Calculated properties

According to r²SCAN ΔSCF on r²SCAN+rVV10 geometries, a Si atom (in C6H17N2Si; bonded to 2 C and 2 N, and to N of the surface) of reacted SiMe2(NMe2)2 (split into C6H17N2Si (on N and Si) and H (on N)) on bare β-Si3N4(0001) (coverage 0.67 per nm²) (remark: its lab check passed, but had no case like this; the surface is metastable, as it has a lower form; other products may be lower) has a Si 2p3/2 core-level binding energy (CLBE, from the surface's pre-adsorption vacuum level, aligned to one measured peak) of 107.59 eV, a Si 2p3/2 chemical shift referenced to the substrate's own Si 2p3/2 line of 0.78 eV, an initial-state component of the Si 2p3/2 binding energy shift with respect to the substrate line of 0.98 eV and a final-state contribution to the Si 2p3/2 core-level shift relative to the substrate peak of -0.20 eV. According to PBEsol ΔSCF on r²SCAN+rVV10 geometries, a Si atom (in C3H9Si; bonded to 3 C, and to Pd of the surface) of reacted SiHMe3 (split into C3H9Si (on Pd) and H (on Pd)) on adsorbate-free Pd(111) (coverage 0.95 per nm²) (remark: its lab check passed, but had no case like this; other products may be lower) has a binding energy of the Si 2p3/2 photoemission line (zero at the Fermi level, calibrated using one measured line) of 99.18 eV. At the RPBE ΔSCF on r²SCAN+rVV10 geometries level, a surface Si atom (bonded to Si and 4 Ti, and to Ta of the adsorbate; level with the adsorbate-free surface's top heavy atom) beside intact adsorbed Ta(NtBu)(NEt2)3 on clean (001) face of TiSi2 in the C54 structure (coverage 0.64 per nm²) (remark: its lab check passed, but had no case like this; the thin slab distorts; the surface is metastable, as it has a lower form; partly dissociated, with a bond stretched by over 18%; at best metastable, as a reacted form is lower; a bond of the surface opens) shows a binding energy of the Si 2p3/2 photoemission line (zero at the Fermi level, calibrated using one measured line) of 99.06 eV and a Si 2p3/2 chemical shift referenced to the substrate's own Si 2p3/2 line of -0.02 eV. At the r²SCAN ΔSCF on r²SCAN+rVV10 geometries level, a Si atom (bonded to 3 C and Cl) of intact adsorbed SiMe3Cl on clean monoclinic HfO2(001) surface (coverage 0.95 per nm²) (remark: its lab check passed, but had no case like this; the surface is metastable, as it has a lower form; at best metastable, as a reacted form is lower; a bond of the surface opens) shows a Si 2p3/2 core-level binding energy (CLBE, from the surface's pre-adsorption vacuum level, aligned to one measured peak) of 107.50 eV. According to PBEsol ΔSCF on r²SCAN+rVV10 geometries, a surface Si atom (bonded to 3 C, and to O of the adsorbate; 0.5 Å below the adsorbate-free surface's top heavy atom) beside adsorbed atomic O on 4H-SiC(000-1), with one H on each top C atom (coverage 1.02 per nm²) (remark: at best metastable, as a reacted form is lower; a bond of the surface opens) has a Si 2p3/2 core-level binding energy (CLBE, from the surface's pre-adsorption vacuum level, aligned to one measured peak) of 103.88 eV and a Si 2p3/2 chemical shift referenced to the substrate's own Si 2p3/2 line of 0.44 eV. At the r²SCAN ΔSCF on r²SCAN+rVV10 geometries level, a surface Si atom (bonded to Si and 2 Ge, and to N of the adsorbate; 0.5 Å below the adsorbate-free surface's top heavy atom) beside intact adsorbed trisilylamine on clean Si0.5Ge0.5(100)-p(2×2) with buckled dimers (coverage 0.82 per nm²) (remark: its lab check passed, but had no case like this; one random arrangement of the alloy; at best metastable, as a reacted form is lower) shows a Si 2p3/2 core-level binding energy (CLBE, from the surface's pre-adsorption vacuum level, aligned to one measured peak) of 104.97 eV, a Si 2p3/2 chemical shift referenced to the substrate's own Si 2p3/2 line of 0.76 eV, an initial-state component of the Si 2p3/2 binding energy shift with respect to the substrate line of 0.66 eV and a final-state contribution to the Si 2p3/2 core-level shift relative to the substrate peak of 0.10 eV. At the r²SCAN ΔSCF on r²SCAN+rVV10 geometries level, a surface Si atom (bonded to 3 Si, and to Cl and W of the adsorbate; 0.6 Å below the adsorbate-free surface's top heavy atom; one of 2 alike) beside reacted WCl5 (split into Cl3W (on Si) and 2 × Cl (on Si)) on clean Si(100)-p(2×2) with buckled dimers (coverage 0.85 per nm²) (remark: its lab check passed, but had no case like this; other products may be lower) shows a Si 2p3/2 core-level binding energy (CLBE, from the surface's pre-adsorption vacuum level, aligned to one measured peak) of 105.15 eV, a Si 2p3/2 chemical shift referenced to the substrate's own Si 2p3/2 line of 0.91 eV, an initial-state component of the Si 2p3/2 binding energy shift with respect to the substrate line of 0.84 eV and a final-state contribution to the Si 2p3/2 core-level shift relative to the substrate peak of 0.07 eV. According to r²SCAN ΔSCF on r²SCAN+rVV10 geometries, a Si atom (bonded to N and 3 C) of intact adsorbed SiMe3(NMe2) on clean InP(110) slab (coverage 0.68 per nm²) (remark: its lab check passed, but had no case like this) has a Si 2p3/2 core-level binding energy (CLBE, from the surface's pre-adsorption vacuum level, aligned to one measured peak) of 106.08 eV. At the r²SCAN ΔSCF on r²SCAN+rVV10 geometries level, a Si atom (in C3H9O4Si; bonded to H and 2 O, and to O of the surface) of the adsorbed product of the step O-SiHMe(OEt)* + O3 → O-SiH(OEt)(OOOMe)* (earlier: SiHMe(OEt)2 binds at O-H and loses OEt as EtOH) on (101)-oriented α-cristobalite SiO2 with a single-silanol surface concentration of 4.9 × 10¹⁴ cm⁻² (coverage 0.61 per nm²) (remark: its lab check passed, but had no case like this; the product may have lower forms) shows a Si 2p3/2 core-level binding energy (CLBE, from the surface's pre-adsorption vacuum level, aligned to one measured peak) of 108.05 eV, a Si 2p3/2 chemical shift referenced to the substrate's own Si 2p3/2 line of -0.59 eV, an initial-state component of the Si 2p3/2 binding energy shift with respect to the substrate line of -0.55 eV and a final-state contribution to the Si 2p3/2 core-level shift relative to the substrate peak of -0.04 eV. At the PBEsol ΔSCF on r²SCAN+rVV10 geometries level, a Si atom (in C4H13N2Si; bonded to H and 2 N, and to O of the surface) of the adsorbed product of the step O-H* + SiH(NMe2)3 → O-SiH(NMe2)2* + HNMe2 on hydroxylated wurtzite ZnO(0001) (5.6 bridging OH/nm²) (coverage 0.92 per nm²) (remark: its lab check passed, but had no case like this; the slab has an unscreened polarization field; the slab's own field lowers the top's lines by roughly 0.2 eV against the substrate's; the product may have lower forms) shows a Si 2p3/2 core-level binding energy (CLBE, from the surface's pre-adsorption vacuum level, aligned to one measured peak) of 104.50 eV. According to PBEsol ΔSCF on r²SCAN+rVV10 geometries, a Si atom (in C5H16NSi, which has no bond to the surface; bonded to 3 C and N) of reacted SiMe3(NMe2) (turned into C5H16NSi (with H from the slab, with no bond to the surface)) on GaN(0001), with OH on three in four of the top Ga atoms and H2O on the rest (coverage 0.95 per nm²) (remark: its lab check passed, but had no case like this; the slab has an unscreened polarization field; the surface is metastable, as it has a lower form; the slab's own field lowers the top's lines by roughly 0.2 eV against the substrate's; other products may be lower) has a Si 2p3/2 core-level binding energy (CLBE, from the surface's pre-adsorption vacuum level, aligned to one measured peak) of 106.90 eV. At the RPBE ΔSCF on r²SCAN+rVV10 geometries level, a surface Si atom (bonded to 4 Ni and Si, and to O of the adsorbate; level with the adsorbate-free surface's top heavy atom) beside intact adsorbed dicobalt hexacarbonyl tert-butylacetylene on bare NiSi(010), in the setting Pnma, whose b is the shortest axis (coverage 0.44 per nm²) (remark: its lab check passed, but had no case like this; the thin slab distorts; the surface is metastable, as it has a lower form; partly dissociated, with a bond stretched by over 18%; a bond of the surface opens) shows a binding energy of the Si 2p3/2 photoemission line (zero at the Fermi level, calibrated using one measured line) of 99.98 eV and a Si 2p3/2 chemical shift referenced to the substrate's own Si 2p3/2 line of 0.30 eV.